Q: What does SCAN+rVV10 give for ZnGaSiN₃ [Cc]?
A: The computed band gap is 3.20 eV.

Task: estimate the r²SCAN result for Sr3V2O8 [R-3m] (+3% biaxial strain in the (0001) plane, other dimensions held).
Answer: strain energy 12.38 meV/atom and avg. in-plane stress (+ = tension) 4.693 GPa

Q: What does PET-OMat-S (machine-learned potential) give for In2Ga5P6Sb [R3m]?
A: The formation energy is -0.28 eV atom⁻¹.

Task: estimate the HSE06 result for TaVSn2Se8 [P-1] (remark: doubtful: it includes the strain energy of another functional's geometry).
Answer: formation energy -0.64 eV atom⁻¹

Q: What does r²SCAN give for Sc3In2N5 [Immm] (+3% biaxial strain in the (100) plane) (remark: doubtful)?
A: The mean high-frequency relative permittivity is 8.970 and the n∞ (orientational average) is 2.995.

Task: estimate the PBEsol result for FePdB₂ [Imma] (↑↓↑↓ spin stacking of (100) planes).
Answer: electronic density of states near the Fermi level (within about 0.4 eV) 0.545 states/eV per atom, maximum spin magnetic moment on a single atom 0.815 μB and energy relative to the ferromagnetically initialized state 10.31 meV per Fe atom

Q: What does PBEsol give for Zr₂CoAu₃ [P4mm]?
A: The electronic density of states near the Fermi level (within about 0.2 eV) is 0.551 states/eV per atom, the spin polarisation in the vicinity of the Fermi level is -11.24 % and the maximum spin magnetic moment on a single atom is 0.863 μB.

Task: estimate the r²SCAN result for LaOs₂Ga₂C [P4/mmm].
Answer: formation energy -0.35 eV atom⁻¹